Task: estimate the PBE0-D3(BJ) result for the gas-phase reaction IrF4 → IrF3 + F (remark: not checked against measurements).
Answer: enthalpy of reaction at 298 K 382.1 kJ mol⁻¹ and entropy change of the reaction at 298 K and 1 bar 150 J/(mol K)